DFT results

Eu4In2N (I41/amd) by r2SCAN meta-GGA → ΔHf -0.77 eV/atom
Mn₁₅Ni₁₆Ti (Fm3̄m) by r2SCAN meta-GGA → ΔHf -0.29 eV/atom
Bi₃Sr₄ (I4̄3d) by r2SCAN+rVV10 → ΔHf -1.10 eV/atom
NTi₄ (Cmmm) by r2SCAN meta-GGA → ΔHf -0.85 eV/atom